Simulation summary

- Mg1 Sb2 Sn1 (space group R3m): PBEsol formation energy -0.06 eV/atom
- ZnIn2SnO6 (space group R-3): PBE formation energy -1.47 eV/atom
- Cl6 Ga1 Li1 Pt1 (space group P-31c): r²SCAN formation energy -1.00 eV/atom
- CuSnO2 (space group I4mm): LDA formation energy -1.17 eV/atom
- K2MnF6 (space group Fm-3m): PBEsol formation energy -2.71 eV/atom
- Cr6 Er1 Si6 (space group Cmcm): PBE formation energy -0.37 eV/atom
- Bi1 Se4 Ta1 (space group P-6m2): LAK (remark: doubtful: it includes the strain energy of another functional's geometry) formation energy -0.22 eV/atom
- Cd1 Ge1 Li2 (space group P-6m2): SCAN formation energy 0.14 eV/atom
- NaLaTi2S6 (space group Amm2): rSCAN formation energy -1.61 eV/atom
- C12 Cd1 Li1 (space group P6/mmm): PET-OMAD-S (machine-learned potential) formation energy 0.00 eV/atom
- Al6 Ta1 Ti1 (space group C2/m): PBE formation energy -0.37 eV/atom
- CsH2PO3Te (space group Cm): MACE-MPA-0 (machine-learned potential) formation energy -1.50 eV/atom
- Mn2Nb2VO8 (space group C2/c): PBE+U formation energy -2.63 eV/atom
- Al3 B5 Sb8 (space group P3m1): PET-OMAD-S (machine-learned potential) (remark: doubtful: it includes the strain energy of another functional's geometry) formation energy 0.43 eV/atom
- B2 Ga2 N3 P1 (space group Pmm2): PET-OMAD-S (machine-learned potential) (remark: doubtful: it includes the strain energy of another functional's geometry) formation energy -0.33 eV/atom
- Al1 Ca4 Ga3 H4 Si4 (space group P3m1): PBE (remark: doubtful: it includes the strain energy of another functional's geometry) formation energy -0.38 eV/atom
- Ag1 In1 Mo2 O8 (space group I-4): r²SCAN (remark: doubtful: it includes the strain energy of another functional's geometry) formation energy -1.82 eV/atom
- Sc3Ga2AlN6 (space group Cm): PBE formation energy -1.14 eV/atom
- ZrC (space group P63/mmc): PET-MAD-S 1.6 (machine-learned potential) formation energy -0.85 eV/atom; vs observed: ZrC (Fm-3m): formation enthalpy -44.1 kcal/mol (298 K)
- C2 Mo3 N2 Nb1 (space group Pm): optB88-vdW (remark: doubtful: it includes the strain energy of another functional's geometry) formation energy -0.47 eV/atom
- Mg1 O5 Zn4 (space group Cm): SevenNet-l3i5 (machine-learned potential) formation energy -1.67 eV/atom
- MgCu2CrF7 (space group Imma): PBE+U formation energy -2.55 eV/atom
- Al3 As5 Ga3 Sb1 (space group P3m1): WC (remark: doubtful: it includes the strain energy of another functional's geometry) formation energy -0.31 eV/atom
- Cd1 Hg1 S1 Te1 (space group Pmm2): PET-OMAD-S (machine-learned potential) formation energy -0.30 eV/atom
- Rb2Cu2Cl3Br3 (space group Cm): PBEsol formation energy -1.07 eV/atom
- Cr1 Se4 Tl2 Zn3 (space group P-4m2): rev-vdW-DF2 formation energy -0.25 eV/atom
- Au1 Bi3 (space group P4/mmm): PBE formation energy 0.22 eV/atom
- TaAs (space group P63mc): PBE (remark: doubtful: it includes the strain energy of another functional's geometry) formation energy 0.21 eV/atom
- Ge1 In1 Pd4 (space group P-6m2): PBEsol (remark: doubtful: it includes the strain energy of another functional's geometry) formation energy -0.44 eV/atom
- Br3 Cl3 Cs2 Pb2 (space group Pmmm): PBE (remark: doubtful: it includes the strain energy of another functional's geometry) formation energy -1.50 eV/atom
- KLaZr2O6 (space group Pmm2): vdW-DF-cx (remark: doubtful: it includes the strain energy of another functional's geometry) formation energy -3.54 eV/atom
- PtCu (space group Pm-3m): PW91 formation energy -0.11 eV/atom